Simulation summary

According to HSE03, SnPt2STe3Se2 (Cm, #8) (remark: doubtful: it includes the strain energy of another functional's geometry) has an enthalpy of mixing ΔH_mix from the Cm end members SnPt2SSe5 and SnPt2STe5 of 25.88 meV per atom.